Sr$_4$PdTi$_3$O$_{12}$ (P-1) by r²SCAN => vibrational free energy at 50 K 60 meV per atom, vibrational free energy at 100 K 58 meV per atom, vibrational free energy at 200 K 48 meV per atom, vibrational free energy at 298 K 29 meV per atom, vibrational free energy at 600 K -65 meV per atom, vibrational free energy at 1000 K -245 meV per atom
NH$_4$AgWS$_4$ (I-4) by r2SCAN+rVV10 (remark: has imaginary modes; without LO-TO splitting) => ω$_{max}$(Γ) 3364 cm-1
Cs$_2$Cu$_3$ZrF$_{12}$ (R-3m) by r²SCAN => percent change in lattice parameter a per 1% change in volume 0.24, axial strain ε$_c$ (%) at a volume strain of 1% 0.51
SrPdPt$_2$O$_6$ (Cmmm), at a temperature of 600 K by r²SCAN => frequency at 50% cumulative lattice thermal conductivity 68 cm-1, frequency at 90% cumulative lattice thermal conductivity 201 cm-1
Ni$_2$HfSb (P6$_3$/mmc) by r²SCAN => maximum phonon energy 30 meV
Zr$_3$Ni$_4$Bi$_2$Sb$_2$ (I-42m), electrons as charge carriers by r2SCAN + spin-orbit coupling (remark: The undoped crystal's own electrons and holes change the coefficient by 10 μV/K or more up to 10¹⁸ per cm³ at 600 K and up to 10¹⁹ at 900 K, and the second set's often at heavier doping and lower temperature too. Those values hang on the gap, and on giving electrons and holes the same relaxation time. HSE06 gives these bands a gap of 0.59 eV) => (S²σ/τ)_max at T = 300 K subject to abs(S) ≥ 100 μV/K 13 ×10¹⁰ W/(m K² s)
GdFeO3-type BiRhO$_3$, holes by HSE06 + spin-orbit coupling => S (900 K, doping 1e+18 cm⁻³) 793 μV/K, S (900 K, doping 1e+19 cm⁻³) 596 μV/K, S (900 K, doping 1e+20 cm⁻³) 397 μV/K, S (900 K, doping 1e+21 cm⁻³) 201 μV/K
Hg$_2$CdS$_3$ (Cc) by HSE06 + spin-orbit coupling => intrinsic σ/τ along the most conductive axis at 600 K 0.00061 ×10¹⁸ per Ω m s, intrinsic σ/τ along the most conductive axis at 900 K 0.023 ×10¹⁸ per Ω m s, second-largest eigenvalue of the σ/τ tensor at zero doping and 600 K 0.00060 ×10¹⁸ per Ω m s, second-largest eigenvalue of the σ/τ tensor at zero doping and 900 K 0.022 ×10¹⁸ per Ω m s, σ/τ (no doping, third principal direction, T = 600 K) 0.00060 ×10¹⁸ per Ω m s, σ/τ (no doping, third principal direction, T = 900 K) 0.022 ×10¹⁸ per Ω m s
KCuUSe$_3$ (Cmcm) by r2SCAN+rVV10 and HSE06 => frequency of the strongest IR mode 147 cm-1, absolute infrared intensity of the most intense band 347 km/mol, total infrared intensity 977 km/mol, highest longitudinal-optic (LO) polar mode frequency 224 cm-1
magnesium aluminum oxide (MgAl$_2$O$_4$) (P3m1) by r²SCAN => phonon cutoff frequency 859 cm-1, highest LO phonon frequency at Γ 859 cm-1, average phonon frequency 474 cm-1, equivalent Debye temperature for the first phonon frequency moment 909 K, maximum phonon gap width Δω$_{max}$ 0 cm-1, zero-point vibrational energy (ZPVE) 88.1 meV per atom [expt.: MgAl2O4 (Fd-3m): Debye temperature 863 K (298 K, from elastic constants)]
3C-barium ruthenate, at a temperature of 300 K by r²SCAN (remark: metallic, and in good metals electrons carry most of the heat; the lattice part leaves out scattering by electrons, so may be too high) => lattice contribution to the thermal conductivity 7.5 W/mK, lattice thermal conductivity without isotope scattering 7.6 W/mK, lattice thermal conductivity at a grain size of 100 nm 5.5 W/mK, thermal diffusivity α (lattice only) 2.8 mm²/s, volumetric specific heat at constant volume 2.70 MJ/(m³ K), heat-capacity-weighted anharmonic linewidth (% of frequency) 2.8
Al$_2$(CN$_2$)$_3$ (R-3c), at a temperature of 600 K by r²SCAN => lattice thermal conductivity (κ$_l$) along [100] 5.6 W/mK, phonon thermal conductivity along b 5.6 W/mK, c-axis lattice thermal conductivity 8.8 W/mK
SrTi(PO$_4$)$_2$ (C2/c), electrons as charge carriers by HSE06 + spin-orbit coupling => S (900 K, doping 1e+18 cm⁻³) -807 μV/K, S (900 K, doping 1e+19 cm⁻³) -608 μV/K, S (900 K, doping 1e+20 cm⁻³) -410 μV/K, S (900 K, doping 1e+21 cm⁻³) -208 μV/K
Zr$_3$SnO$_8$ (I-42m), holes by HSE06 + spin-orbit coupling => S (600 K, doping 1e+18 cm⁻³) 830 μV/K, S (600 K, doping 1e+19 cm⁻³) 632 μV/K, S (600 K, doping 1e+20 cm⁻³) 436 μV/K, S (600 K, doping 1e+21 cm⁻³) 250 μV/K
Sr$_6$Te$_3$SeS$_2$ (C2/m) by r2SCAN+rVV10 => Sr phonon band center 113 cm-1, Te phonon band center 97 cm-1, Se phonon band center 119 cm-1, S phonon band center 181 cm-1
Hf$_2$Te (C2/m), at a temperature of 600 K by r²SCAN (remark: metallic, and in good metals electrons carry most of the heat; by r2SCAN, their part is 6.3 W/(m K) at 300 K; the lattice part leaves out scattering by electrons, so may be too high) => lattice contribution to the thermal conductivity 1.7 W/mK, lattice thermal conductivity without isotope scattering 1.7 W/mK, lattice thermal conductivity at a grain size of 100 nm 1.3 W/mK, thermal diffusivity α (lattice only) 0.97 mm²/s, volumetric specific heat at constant volume 1.71 MJ/(m³ K), heat-capacity-weighted anharmonic linewidth (% of frequency) 1.6